| Compound | System | Functional | Remark | Result |
|---|---|---|---|---|
| monoclinic hafnium(IV) oxide | Hf interstitial, charge 0, atom: O with 4 Hf at 2.08 to 2.30 Å, 3.2 Å from the defect | r2SCAN ΔSCF | such values missed their lab check | core-level O 1s binding-energy shift (relative to the same site in the perfect crystal) -0.41 eV; core-level O 1s binding-energy shift (relative to the mean over O's sites in the perfect crystal) -0.17 eV; initial-state part of the O 1s shift (relative to the same site in the perfect crystal) -0.20 eV; final-state (screening) part of the O 1s shift (relative to the same site in the perfect crystal) -0.21 eV |
| SiMe2Cl2 adsorbed on bare NiAl(110) | non-dissociative adsorption, θ = 1.08 nm⁻² | rev-vdW-DF2 | the same calculation in r2SCAN+rVV10 missed its lab check; at best metastable, as a reacted form is lower in r2SCAN+rVV10 | adsorption energy (negative if bound) -0.41 eV |